First-principles data

Ca₂MgO₃ (Immm), (001)-oriented surface, film thickness 4.9 Å by r2SCAN+D4 → theoretical smallest direct gap 1.912 eV
InSb₂Se (P-1), (010)-oriented surface, film thickness 13.9 Å by PBEsol (remark: doubtful: the cells may differ in a second way, such as a distortion that only some of them made, so their differences needn't come from the stated change) → theoretical smallest direct gap 0.791 eV
Mg3SnSe4 (I-42m), (100) surface, 15.4 Å film by HSEsol → theoretical smallest direct gap 0.361 eV
Mg₂Si₃O₈ (C2/m) by rSCAN → theoretical smallest direct gap 6.664 eV
MgCdSSe (P3m1), (11-20)-oriented surface, film thickness 6.3 Å by HSE12 → theoretical smallest direct gap 3.692 eV
Sn₃Ge₂Si (Cm), (010)-oriented surface, slab thickness 8.6 Å, H-passivated by LDA → theoretical smallest direct gap 1.114 eV
Sr₃SSe₂ (P-3m1), (11-20)-oriented surface, film thickness 4.3 Å by r2SCAN → theoretical smallest direct gap 2.988 eV
HPbOI (C2/m), two-dimensional (2D) nanosheet, 3L by LDA → theoretical smallest direct gap 2.061 eV